Calculated properties

LAK on r²SCAN geometries run on amorphous mixed oxide of indium, gallium and zinc in the atomic proportions 1:3:6, Zn atom (bonded to 4 O; to 5 O without the defect; 2.76 Å from the defect) at an O vacancy (charge +2; the missing O was bonded to 1 Ga and 3 Zn; nearest metals Zn at 2.0 Å, Zn at 2.0 Å, Ga at 2.2 Å, Zn at 2.8 Å and Ga at 3.0 Å) (remark: such values missed their lab check; a learned potential made the glass; includes a lasting rearrangement of the glass) finished: ⁶⁷Zn quadrupole coupling constant (C_Q) = 21.8 MHz
r²SCAN run on amorphous oxide of In and Zn in the atomic ratio 1:3, Zn atom (bonded to 4 O; 3.73 Å from the defect) at an O vacancy holding two H (charge 0; as two H on metals; the missing O was bonded to 4 Zn; nearest metals Zn at 1.7 Å, Zn at 2.0 Å, Zn at 2.5 Å, Zn at 3.1 Å and Zn at 3.4 Å) (remark: such values missed their lab check; a learned potential made the glass; includes a lasting rearrangement of the glass) finished: ⁶⁷Zn quadrupole coupling constant (C_Q) = -11.2 MHz, EFG asymmetry parameter η = 0.80
r²SCAN run on amorphous oxide of In and Zn in the atomic ratio 1:1, Zn atom (bonded to 4 O at 1.92 to 2.02 Å) (the lower in coupling of 2 such), melt-quench model no. 7, without defects (remark: such values missed their lab check; a learned potential made the glass) finished: ⁶⁷Zn quadrupole coupling constant (C_Q) = 16.8 MHz, EFG asymmetry parameter η = 0.48
LAK on r²SCAN geometries run on amorphous oxide of Ga and Zn in the atomic ratio 1:1, Zn atom (bonded to 3 O and 1 H; to 4 O without the defect; 1.81 Å from the defect) at an O vacancy holding two H (charge 0; as two H on metals; the missing O was bonded to 2 Ga and 1 Zn; nearest metals Ga at 1.8 Å, Ga at 2.1 Å, Zn at 2.1 Å, Ga at 3.5 Å and Zn at 3.7 Å) (remark: such values missed their lab check; a learned potential made the glass) finished: ⁶⁷Zn quadrupole coupling constant (C_Q) = 24.7 MHz
HSE06 on r²SCAN geometries run on amorphous oxide of Ga and Zn in the atomic ratio 2:1, Zn atom (bonded to 5 O; to 4 O without the defect; 2.58 Å from the defect) at interstitial H (charge +1; as a hydroxyl; nearest metals Ga at 2.3 Å, Zn at 2.6 Å, Zn at 2.6 Å, Ga at 3.1 Å and Zn at 3.1 Å) (remark: such values missed their lab check; a learned potential made the glass) finished: ⁶⁷Zn quadrupole coupling constant (C_Q) = 20.2 MHz
HSE06 on r²SCAN geometries run on amorphous mixed oxide of indium, gallium and zinc in the atomic proportions 3:2:1, Zn atom (bonded to 4 O at 1.87 to 2.03 Å), melt-quench model no. 5, without defects (remark: such values missed their lab check; a learned potential made the glass) finished: ⁶⁷Zn quadrupole coupling constant (C_Q) = 22.5 MHz
LAK on r²SCAN geometries run on amorphous mixed oxide of indium, gallium and zinc in the atomic proportions 3:1:2, Zn atom (bonded to 4 O; 3.23 Å from the defect) at an O vacancy (charge +2; the missing O was bonded to 3 In; nearest metals In at 2.5 Å, In at 2.6 Å, In at 3.0 Å, Zn at 3.2 Å and Zn at 3.4 Å) (remark: such values missed their lab check; a learned potential made the glass) finished: ⁶⁷Zn quadrupole coupling constant (C_Q) = 22.2 MHz
HSE06 on r²SCAN geometries run on amorphous oxide of Ga and Zn in the atomic ratio 1:2, Zn atom (bonded to 5 O; 3.12 Å from the defect) at an O vacancy holding two H (charge 0; as two H on metals; the missing O was bonded to 1 Ga and 3 Zn; nearest metals Zn at 2.0 Å, Ga at 2.2 Å, Zn at 2.3 Å, Zn at 2.3 Å and Ga at 3.3 Å) (remark: such values missed their lab check; a learned potential made the glass) finished: ⁶⁷Zn quadrupole coupling constant (C_Q) = 12.0 MHz
r²SCAN run on amorphous oxide of In and Zn in the atomic ratio 1:2, Zn atom (bonded to 4 O at 1.94 to 2.04 Å), melt-quench model no. 6, without defects (remark: such values missed their lab check; a learned potential made the glass; the sign means little, as η is near 1) finished: ⁶⁷Zn quadrupole coupling constant (C_Q) = -19.1 MHz, EFG asymmetry parameter η = 1
HSE06 on r²SCAN geometries run on amorphous oxide of Ga and Zn in the atomic ratio 1:5, Zn atom (bonded to 4 O; 3.59 Å from the defect) at interstitial H (charge -1; as H on metal; nearest metals Zn at 1.7 Å, Zn at 1.7 Å, Zn at 2.2 Å, Zn at 2.8 Å and Zn at 3.4 Å) (remark: such values missed their lab check; a learned potential made the glass; usually not the lowest form at this charge; the sign means little, as η is near 1) finished: ⁶⁷Zn quadrupole coupling constant (C_Q) = -7.4 MHz
LAK on r²SCAN geometries run on amorphous mixed oxide of indium, gallium and zinc in the atomic proportions 1:1:4, Zn atom (bonded to 4 O; to 5 O without the defect; 2.70 Å from the defect) at interstitial H (charge -1; as a hydroxyl; nearest metals Zn at 2.3 Å, Zn at 2.7 Å, Zn at 2.7 Å, Ga at 2.8 Å and In at 2.8 Å) (remark: such values missed their lab check; a learned potential made the glass; metals trap two of the electrons, and in HSE06 such forms are almost never as stable as charge +1; includes a lasting rearrangement of the glass) finished: ⁶⁷Zn quadrupole coupling constant (C_Q) = 24.8 MHz
LAK on r²SCAN geometries run on amorphous In-Ga-Zn oxide (In:Ga:Zn = 1:1:2), Zn atom (bonded to 4 O; 2.83 Å from the defect) at interstitial H (charge +1; as a hydroxyl; nearest metals Ga at 2.4 Å, Zn at 2.5 Å, Ga at 2.7 Å, Zn at 2.8 Å and In at 2.9 Å) (remark: such values missed their lab check; a learned potential made the glass) finished: ⁶⁷Zn quadrupole coupling constant (C_Q) = 5.5 MHz
r²SCAN run on amorphous InGaZnO4 cooled from the melt at 3 K/ps, Zn atom (bonded to 4 O; 3.73 Å from the defect) at an O vacancy with one H 3.7 Å away (charge -1; as H on metal; the missing O was bonded to 1 In, 1 Ga and 2 Zn; the metals nearest to the vacant site are Ga at 1.2 Å, Ga at 1.7 Å, Ga at 2.8 Å, Zn at 3.0 Å and In at 3.3 Å) (remark: such values missed their lab check; a learned potential made the glass; it may ionize in a larger cell; metals trap two of the electrons, and in HSE06 such forms are almost never as stable as charge +1) finished: ⁶⁷Zn quadrupole coupling constant (C_Q) = -21.6 MHz, EFG asymmetry parameter η = 0.61
HSE06 on r²SCAN geometries run on amorphous mixed oxide of indium, gallium and zinc in the atomic proportions 5:1:3, Zn atom (neighbours O at 1.90, 1.94, 1.99 and 2.04 Å; nearest metal Zn at 3.08 Å; 2.09 Å from the defect) at an O vacancy (charge +2; the missing O was bonded to 3 In and 1 Zn; nearest metals Zn at 2.1 Å, In at 2.5 Å, In at 2.6 Å, In at 2.8 Å and Zn at 3.1 Å) (remark: such values missed their lab check; a learned potential made the glass; includes a lasting rearrangement of the glass) finished: ⁶⁷Zn quadrupole coupling constant (C_Q) = -21.7 MHz, EFG asymmetry parameter η = 0.31
HSE06 on r²SCAN geometries run on amorphous mixed oxide of indium, gallium and zinc in the atomic proportions 2:1:3, Zn atom (bonded to 4 O; 3.95 Å from the defect) at an O vacancy holding one H (charge +1; as H on metal; the missing O was bonded to 3 In and 1 Zn; nearest metals In at 2.0 Å, In at 2.1 Å, Zn at 2.5 Å, In at 2.6 Å and Zn at 3.2 Å) (remark: such values missed their lab check; a learned potential made the glass) finished: ⁶⁷Zn quadrupole coupling constant (C_Q) = -25.8 MHz
HSE06 on r²SCAN geometries run on amorphous In-Ga-Zn oxide (In:Ga:Zn = 3:1:1), Zn atom (bonded to 3 O at 1.88 to 1.94 Å), defect-free, quenched sample 5 (remark: such values missed their lab check; a learned potential made the glass) finished: ⁶⁷Zn quadrupole coupling constant (C_Q) = 48.8 MHz